First-principles data

We ran DFT (r2SCAN) on a cubic TiIr2Zn(100) slab [Fm-3m, cubic] and found that its surface energy is 2.85 J/m^2. Experiment gives TiO2 (rutile, P42/mnm) a mean surface energy of 2.2 J/m² (calorimetry). When a ramsdellite TiO2(010) slab is calculated with DFT (r2SCAN), the surface energy is 0.65 J/m^2. When a monoclinic CsAlS2(001) slab [C2/c, monoclinic] is calculated with DFT (r2SCAN), the surface energy is 0.22 J/m^2. We ran DFT (r2SCAN) on a monoclinic Cs5KTi2O7(011) slab [P2_1, monoclinic] and found that its surface energy is 0.34 J/m^2. We ran r²SCAN+rVV10 on a rhombohedral NaOCN(01-12) slab [R3m, rhombohedral] and found that its surface energy is 0.28 J/m^2. We ran DFT (r2SCAN) on the (114) surface of PbTi3O7 [I-4m2] and found that its surface energy is 0.78 J/m^2. When a rhombohedral Zr2CoNiGeSb(01-12) slab [R3m, rhombohedral] (treated as non-magnetic) is calculated with DFT (r2SCAN) (remark: may be polar), the surface energy is 1.98 J/m^2. We ran DFT (r2SCAN) on a cubic Sc3CdC(310) slab [Pm-3m, cubic] and found that its surface energy is 1.59 J/m^2. When a triclinic Mg4Al11Ge4BN20(100) slab [P1, triclinic] is calculated with DFT (r2SCAN), the surface energy is 2.04 J/m^2. When a monoclinic MoB2O6(310) slab [C2, monoclinic] is calculated with DFT (r2SCAN) (remark: perhaps lowered by a distortion), the surface energy is 0.91 J/m^2. We ran DFT (r2SCAN) on a tetragonal TiGeO4(114) slab [I-4, tetragonal] and found that its surface energy is 1.07 J/m^2. We ran DFT (r2SCAN) on the (001) surface of Zn2I3Br3 [C2] and found that its surface energy is 0.14 J/m^2. When a hexagonal Dy3NiAl3Ge2(11-20) slab [P-62m, hexagonal] (treated as non-magnetic) is calculated with DFT (r2SCAN), the surface energy is 1.28 J/m^2. We ran DFT (r2SCAN) on a cubic NbB12(311) slab [Fm-3m, cubic] and found that its surface energy is 2.42 J/m^2. We ran DFT (r2SCAN) on a monoclinic ZrW2O8(20-1) slab [C2/c, monoclinic] (remark: perhaps lowered by a distortion) and found that its surface energy is 0.78 J/m^2. When a trigonal K3La2O4(01-14) slab [P-3m1, trigonal] is calculated with DFT (r2SCAN), the surface energy is 0.35 J/m^2. When a tetragonal Lu6RhN4(114) slab [I4/mmm, tetragonal] is calculated with DFT (r2SCAN), the surface energy is 1.44 J/m^2. We ran DFT (r2SCAN) on the (201) surface of HfZrRuPtSb2 [Pmm2] (remark: may be polar) and found that its surface energy is 1.79 J/m^2. When an orthorhombic La2BiO2(312) slab [Cmcm, orthorhombic] is calculated with DFT (r2SCAN), the surface energy is 0.68 J/m^2. When a hexagonal BaHfSe3(11-20) slab [P6_3/mmc, hexagonal] is calculated with r²SCAN+rVV10, the surface energy is 0.45 J/m^2. We ran DFT (r2SCAN) on the (001) surface of NaCuB3Se [I4/mmm] (remark: may be polar) and found that its surface energy is 1.26 J/m^2. We ran DFT (r2SCAN) on the (210) surface of MgSnN2 [Pna21] and found that its surface energy is 1.87 J/m^2. When a cubic Fe5AlS8(100) slab [F-43m, cubic] (treated as non-magnetic) is calculated with DFT-PBEsol, the surface energy is 0.68 J/m^2. We ran DFT (r2SCAN) on a tetragonal W7N(114) slab [I4/m, tetragonal] and found that its surface energy is 3.27 J/m^2. We ran DFT (r2SCAN) on a monoclinic Ti2PoO6(310) slab [C2/c, monoclinic] and found that its surface energy is 0.69 J/m^2. When a tetragonal Pt2Be2Tl(114) slab [I4/mmm, tetragonal] is calculated with DFT (r2SCAN) (remark: perhaps lowered by a distortion), the surface energy is 0.37 J/m^2. We ran r²SCAN+rVV10 on a rhombohedral Mg3H4O(0001) slab [R-3m, rhombohedral] and found that its surface energy is 0.12 J/m^2. Measurements on ZnTe (F-43m) find a surface energy of 0.56 J/m² ((110) face, fracture energy, fracture experiments). We ran r²SCAN+rVV10 on the (10-11) surface of ZnTe [P6422] and found that its surface energy is 0.47 J/m^2. When an orthorhombic HgCd2Te2Se(310) slab [Cmc2_1, orthorhombic] is calculated with r²SCAN+rVV10, the surface energy is 0.32 J/m^2. We ran r²SCAN+rVV10 on a trigonal Sb2As(02-21) slab [P-3m1, trigonal] (remark: perhaps lowered by a distortion) and found that its surface energy is 0.44 J/m^2. We ran DFT (r2SCAN) on a rhombohedral Si3B2C6(10-14) slab [R-3c, rhombohedral] and found that its surface energy is 2.09 J/m^2. We ran DFT (r2SCAN) on a rhombohedral KYHf3CN4(10-17) slab [R3m, rhombohedral] (remark: may be polar) and found that its surface energy is 1.56 J/m^2.